Calculations on the V_{In}× defect (site 1 of 2) in In₃PtMg₁₂ (P4/mmm) (32-atom simulation cell) with r2SCAN-L yield a density of electronic states g(E) within roughly 0.4 eV on either side of the Fermi level of 0.427 states/eV per atom.
With PBEsol, we obtain for a neutral Mn vacancy in orthorhombic MnNiGe (Pnma) (24-atom cell) a density of electronic states g(E) within roughly 0.4 eV on either side of the Fermi level of 0.557 states/eV per atom, an electron spin polarization in an energy window around EF of -34.58 %, a M_tot per cell of 19.34 μB and a highest spin moment of any atom of 2.941 μB.
With TM, we obtain for the Tl_{In} defect in In₂Zn (Fm-3m) (1 in every 16 substituted) (remark: doubtful) a density of electronic states g(E) within roughly 0.4 eV on either side of the Fermi level of 0.324 states/eV per atom.
Calculations on the Fe_{Ta} defect (14-fold site) in Ta₂Se (P4/nmm) (1 in every 16 substituted) with PBEsol yield a density of electronic states g(E) within roughly 0.4 eV on either side of the Fermi level of 0.634 states/eV per atom, an electron spin polarization in an energy window around EF of 2.08 %, a M_tot per cell of 2.857 μB and a highest spin moment of any atom of 2.447 μB.